{"compound": "Janus SnSSe", "space_group": "P3m1", "system": "ultrathin sheet, 3 ML", "method": "PET-OMat-S+D3(BJ) (machine-learned potential)", "cleavage energy [J/m2]": 0.36}